Calculations on Zn₄MnTe₅ in I4̄, no. 82 with r2SCAN+rVV10 yield an electrons per atom (filled shells, Zn 3d) of 10, a band centre from the valence band top (filled shells, Zn 3d) of -6.86 eV, an electrons per atom (filled shells, Mn 3d) of 5.4, a band centre from the valence band top (filled shells, Mn 3d) of -3.05 eV, an electrons per atom (filled shells, Te 5s) of 1.9 and a band centre from the valence band top (filled shells, Te 5s) of -11.09 eV.
Calculations on Tc₃Pd in P6₃/mmc, no. 194 with r2SCAN yield an electrons per atom (filled shells, Tc 4d) of 6.0, a band centre from the Fermi level (filled shells, Tc 4d) of -3.05 eV, an electrons per atom (filled shells, Pd 4d) of 9.1 and a band centre from the Fermi level (filled shells, Pd 4d) of -4.20 eV.
With r2SCAN, we obtain for CoNi₃Pt₁₂ in P4/mmm, no. 123 an electrons per atom (filled shells, Co 3d) of 7.5, a band centre from the Fermi level (filled shells, Co 3d) of -2.82 eV, an electrons per atom (filled shells, Ni 3d) of 8.7, a band centre from the Fermi level (filled shells, Ni 3d) of -2.08 eV, an electrons per atom (filled shells, Pt 5d) of 8.9 and a band centre from the Fermi level (filled shells, Pt 5d) of -3.63 eV.
With r2SCAN, we obtain for IrAuZn₂ in P4/mmm, no. 123 an electrons per atom (filled shells, Ir 5d) of 8.5, a band centre from the Fermi level (filled shells, Ir 5d) of -2.73 eV, an electrons per atom (filled shells, Au 5d) of 9.8, a band centre from the Fermi level (filled shells, Au 5d) of -5.31 eV, an electrons per atom (filled shells, Zn 3d) of 10 and a band centre from the Fermi level (filled shells, Zn 3d) of -7.56 eV.